DFT results

Au3ZnAl2 (P4/mmm) / GAM / formation energy: -0.1 eV/atom
rhombohedral V3Mo3Ge2 (R32) / HSE06 / formation energy: -0.4 eV/atom
monoclinic Fe3Pt6MnNi2 (C2/m) / GGA-PBEsol (remark: not the ground state) / formation energy: -0.2 eV/atom
trigonal ordered Ba0.5Sr0.5AgZn (P-3m1) / HSE06 / formation energy: -0.2 eV/atom
hexagonal MgPd2Ga (P63/mmc) / HSE06 / formation energy: -0.8 eV/atom
orthorhombic MgSbAs (Pna21) / MS2 / formation energy: -0.2 eV/atom
tetragonal In2Ga3AlAs6 (P-4m2) / HSE06 (remark: doubtful: it includes the strain energy of another functional's geometry) / formation energy: -0.4 eV/atom
orthorhombic ordered Sr0.5Ca0.5Fe2Ge2 (Cmmm) / PET-OMat-S (machine-learned potential) / formation energy: -0.3 eV/atom
SrMg5 (P6/mmm) / LDA / formation energy: -0.1 eV/atom
trigonal ordered Hg0.25Zn0.75Se0.5Te0.5 (P3m1) / PET-MAD-S 1.6 (machine-learned potential) / formation energy: -0.6 eV/atom
cubic PtCu2Al (F-43m) / MS-PBEl / formation energy: -0.5 eV/atom
HfTi3Pd2 (P4mm) / HSE06 (remark: doubtful: it includes the strain energy of another functional's geometry) / formation energy: -0.5 eV/atom
tetragonal Pd3FeAg2 (P4/mmm) / MS-B86bl / formation energy: -0.1 eV/atom
LaAl2C2 (P-3m1) / GGA-PBEsol / formation energy: -0.3 eV/atom
triclinic WSCl4 (P-1) / rVV10 / formation energy: -1.0 eV/atom
orthorhombic Ba2TaNO3 (Cmcm) / SCAN (remark: doubtful: it includes the strain energy of another functional's geometry) / formation energy: -2.8 eV/atom
tetragonal MgZnGeSe4 (I-4) / SevenNet-l3i5 (machine-learned potential) / formation energy: -0.7 eV/atom
rhombohedral NaLi2P (R3m) / HSE06 / formation energy: -0.6 eV/atom
B2NP (P-4m2) / r²SCAN / formation energy: -0.4 eV/atom
monoclinic Ba3Pb2SnS6 (C2) / LDA (remark: doubtful: it includes the strain energy of another functional's geometry) / formation energy: -1.4 eV/atom
orthorhombic ZrMoN (Pmn21) / r2SCAN+SOC / formation energy: -0.9 eV/atom
orthorhombic YNi4Al (Cmmm) / HSE06 / formation energy: -0.5 eV/atom
W2CrMo3 (Amm2) / RPA@r2SCAN / formation energy: 0.0 eV/atom
Hf2TiSe4Te2 (C2/m) / vdW-DF3-opt2 / formation energy: -1.1 eV/atom